Calculated properties

The reaction AsH3(g) → AsH2* + H* (dissociative adsorption) at the two atoms of one dimer (bare Si and bare Si) on clean Si(001)-(2×1) under −1.5% biaxial strain (lateral cell area of 2.29 nm²) was studied in rev-vdW-DF2//r2SCAN+rVV10 (remark: not checked against measurements), where its binding energy before reaction (negative if bound) equals -0.86 eV and its overall reaction energy, from the separated reactants to the product equals -2.25 eV. The reaction Hf-O-H* + Ti(OMe)4 → Hf-O-Ti(OMe)3* + MeOH (next cycle's ligand exchange; following O-H* + HfCl4 → O-HfCl3* + HCl and then O-HfCl3* + H2O → O-HfCl2(OH)* + HCl and then O-HfCl2(OH)* + H2O → O-HfCl(OH)2* + HCl and then O-HfCl(OH)2* + H2O → O-Hf(OH)3* + HCl; the grafted Hf is bonded to one O and one OH of the surface) on α-cristobalite SiO2(101) with 4.9 single silanols per nm² (1.63 nm² cell) was studied in ωB97M-V//r2SCAN+rVV10 (remark: not checked against measurements), where its binding energy before reaction (negative if bound) equals -2.15 eV, its reaction energy after desorption of the gaseous product, relative to the separated reactants equals -0.94 eV, its reaction energy ΔE, separated reactants → adsorbed products (before desorption) equals -2.02 eV and its desorption energy of the gaseous product equals 1.08 eV. Within RPBE//r2SCAN+rVV10, the reaction Si2H6(g) → Si2H5* + H* (dissociative adsorption) at the two atoms of one dimer (bare Si and bare Si) on clean Si-terminated Ge(001)-(2×1) (lateral cell area of 2.56 nm²) (remark: not checked against measurements) is found to have a binding energy before reaction (negative if bound) of 0.18 eV and an overall reaction energy, from the separated reactants to the product of -1.52 eV. The reaction O-H* + WF6 → O-WF5* + HF (first ligand exchange) on hydroxylated monoclinic HfO2(001), with 7.6 bridging OH per nm² (1.06 nm² cell) was studied in rev-vdW-DF2//r2SCAN+rVV10 (remark: not checked against measurements), where its initial-state adsorption energy ΔE_ads (negative if energetically favourable) equals -1.17 eV and its ΔE_rxn (separated reactants → separated products, best site found) equals -1.03 eV. Within ωB97M-V//r2SCAN+rVV10 with a CCSD(T) cluster correction, the etch step (*N)2(*NH)Si(NH2) + HF(g) → (*N)2(*NH)SiF + NH3(g) (HF replacing NH2, with a neighbouring group of the surface as the proton's relay) on Si3N4(0001) (β phase) covered by NH2 at 6.0 per nm² and NH at 6.0 per nm² (A = 1.50 nm² per surface cell) (remark: not checked against measurements) is found to have an initial-state adsorption energy E_ads (negative values indicate binding) of -0.64 eV, a ΔE_r from isolated reactants to desorbed products of -0.96 eV, a reaction energy before product desorption, relative to the separated reactants of -1.34 eV and a product desorption energy of 0.39 eV. The ligand transfer O* + Hhfac → O-H* + hfac*, which hands hfac to a top Zn atom (originally bonded to 3 O) on bare (10-10) surface of wurtzite ZnO (A = 1.34 nm² per surface cell) was studied in RPBE//r2SCAN+rVV10 (remark: not checked against measurements), where its initial-state adsorption energy E_ads (negative values indicate binding) equals 0.48 eV, its reaction energy ΔE_r from the isolated reactants to the product equals -1.05 eV and its reaction energy (from the separated reactants to the product, in the surface's lowest form found) equals -1.02 eV. The reaction H(g) + Br* → HBr(g) (abstraction by a radical) at a surface Ge atom on Br-terminated Ge(001)-(2×1) (lateral cell area of 2.56 nm²) was studied in RPBE//r2SCAN+rVV10 (remark: not checked against measurements), where its binding energy before reaction (negative if bound) equals 0.09 eV, its reaction energy after desorption of the gaseous product, relative to the separated reactants equals -1.22 eV, its reaction energy ΔE, separated reactants → adsorbed products (before desorption) equals -1.19 eV and its desorption energy of the gaseous product equals -0.03 eV. Within rev-vdW-DF2//r2SCAN+rVV10, the ligand transfer F* + Si(CH3)4 → CH3* + SiF(CH3)3, which hands CH3 to a top Mg atom (originally bonded to 5 F) on MgF2(110) slab (A = 1.58 nm² per surface cell) (remark: not checked against measurements) is found to have an initial-state adsorption energy E_ads (negative values indicate binding) of -0.74 eV and a reaction energy before product desorption, relative to the separated reactants of 1.05 eV. Within RPBE//r2SCAN+rVV10, the reaction N-H* + AlMe2Cl → N-AlMeCl* + CH4 (first ligand exchange) on AlN(10-10) with NH2 on every surface Al and H on every surface N, one per atom (lateral cell area of 0.93 nm²) (remark: not checked against measurements) is found to have a binding energy before reaction (negative if bound) of -0.53 eV, a reaction energy after desorption of the gaseous product, relative to the separated reactants of -1.80 eV, a reaction energy ΔE, separated reactants → separated products, at the most favorable site found of -1.65 eV, a reaction energy ΔE, separated reactants → adsorbed products (before desorption) of -1.74 eV and a desorption energy of the gaseous product of -0.07 eV. Within rev-vdW-DF2//r2SCAN+rVV10, the ligand transfer F* + Hhfac → hfac* + HF, which hands hfac to a top Al atom (originally bonded to 2 O and 2 F) on F-covered amorphous Al2O3 (7.2 F atoms/nm²) (A = 1.11 nm² per surface cell) (remark: not checked against measurements; one patch of a glass that a learned potential made; the surface is metastable, as it has a lower form) is found to have an initial-state adsorption energy E_ads (negative values indicate binding) of -1.19 eV, a ΔE_r from isolated reactants to desorbed products of -0.23 eV, a reaction energy before product desorption, relative to the separated reactants of -0.46 eV, a product desorption energy of 0.23 eV and a ΔE_rxn (separated reactants → separated products, lowest-energy surface configuration found) of -0.45 eV. Within RPBE//r2SCAN+rVV10, the reaction O-TaCl4* + H2O → O-TaCl3(OH)* + HCl (co-reactant's ligand exchange; following O-H* + TaCl5 → O-TaCl4* + HCl; the grafted Ta is bonded to one O and one OH of the surface) on amorphous InGaZnO4 surface bearing 6.9 OH groups per nm² (lateral cell area of 1.16 nm²) (remark: not checked against measurements; one patch of a glass that a learned potential made; other bonds change too) is found to have a binding energy before reaction (negative if bound) of 0.02 eV. The reaction C2H2(g) → C2H2* (addition to dangling bonds; one C atom bonds to the bare site) at a bare C atom at a step's edge on H-covered 4H-SiC(0001) with bilayer steps, apart from the reacting sites (H adsorbed on a neighbouring C atom, 2.62 nm² slab cell) was studied in RPBE//r2SCAN+rVV10 (remark: not checked against measurements), where its binding energy before reaction (negative if bound) equals 0.08 eV and its overall reaction energy, from the separated reactants to the product equals -0.26 eV.